Calculated properties

thermal ALD of Ru on Ru(10-15) from Ru(PhEt)(chd), then H2O, doses: 10 Pa for 2 s then 100 Pa for 10 s, with 5 s purges, PhEt: ethylbenzene, chd: 1,3-cyclohexadiene
functional: a mean-field microkinetic model on RPBE//rev-vdW-DF2 (worse than guessing on published processes)
remark: this model missed its lab check; every site acts as a step edge in the model; the precursor already loosens a ligand as it lands; the model has no sink for the precursor's carbon, so any that stays limits growth; unlimited, CVD-like growth from an endless supply of gas
net Ru GPC at 200 °C: 0.48 atoms/nm²